At the WC level, Ge1 N8 Si4 Sn1 in R3m, #160 (remark: doubtful: it includes the strain energy of another functional's geometry) shows an E<sub>f</sub> of -0.64 eV per atom.
At the DFT-LDA level, GaB3N3As in Cm (at 2 GPa) (remark: doubtful) shows a harmonic mean of the directional hole effective masses of 0.391 m0.
According to DFT-LDA, Ca1 O2 Zn1 in P3m1, #156 (-1.5% (11-20) biaxial strain) has a lattice parameter a of 3.440 Å, a c lattice constant of 5.295 Å, a density of 4.135 g/cm³, an average nearest-neighbor distance of 1.995 Å, a distance from zinc to the closest atom in its first coordination shell of 1.911 Å and a longest Zn bond length in the first coordination shell of 2.062 Å.
According to r²SCAN, Nb1 O4 Zr1 in P-4m2, #115 has a density of states within about 0.2 eV of the Fermi energy of 0.643 states/eV per atom.
At the GGA-PBEsol level, B2 W<sub>0.5</sub>Mo<sub>0.5</sub> shows an E<sub>f</sub> of -0.01 eV per atom.
According to PBE+D2, Br1 Li1 in P6<sub>3</sub>/mmc, #194 (-3% (10-10) biaxial strain) has a wavenumber of the lowest-lying optical phonon at the Brillouin zone centre (negative if imaginary) of 117.1 cm^-1 and a direction-averaged optical dielectric constant of 3.619. In the lab, unstrained Br1 Li1 (Fm-3m) shows an electronic permittivity of 3.2 (square of refractive index).
At the GGA-PBEsol level, skutterudite CeRu4P12 (remark: doubtful: the gap is so narrow that the bands may be crossed or inverted) shows a computed band gap E<sub>g</sub> of 0.03 eV. When CeRu4P12 (Im-3) is measured, the band gap is 0.08 eV (filled skutterudite, NMR).
At the GGA-PBEsol level, Cu8 S4 Se1 Te3 in Cmm2, #35 shows an E<sub>f</sub> of 0.12 eV per atom.
According to DFT-LDA, a freestanding sheet of Mo1 Pt1 Se2 Te2 (keeping the ZrPtSe<sub>2</sub>Te<sub>2</sub> lattice) has a magnetic moment of 0.07 μ_B/atom.
At the GGA-PBEsol level, ordered AlP<sub>0.5</sub>As<sub>0.5</sub> in R3m, #160 (-3% (0001) biaxial strain) shows a low-frequency dielectric constant of 10.8.
According to SevenNet-0 (machine-learned potential), Al1 B2 N3 in P-6m2, #187 (remark: doubtful: it includes the strain energy of another functional's geometry) has an E<sub>f</sub> of -0.61 eV per atom.
At the DFT-LDA level, Bi1 Te1 in Fm-3m, #225 (+1.5% biaxial strain parallel to (110), zero out-of-plane strain) shows a computed band gap E<sub>g</sub> of 0.00 eV.
At the WC level, Pd3Co3GeSi2 in P-6 shows a computed band gap E<sub>g</sub> of 0.00 eV.
At the SevenNet-l3i5 (machine-learned potential) level, As2 C1 Sc2 Sr2 in P-6m2, #187 shows an atomic volume of 25.0 Å³/atom.
According to GGA-PBE, La2MnScO6 in P4/mmm (at 3 GPa) (remark: doubtful) has a largest local spin magnetic moment μ<sub>spin</sub> of 3.464 μ_B.
At the GGA-PBE level, Ca2TiVO6 in P4/mmm (remark: doubtful) shows a magnetic moment of 0.06 μ_B/atom.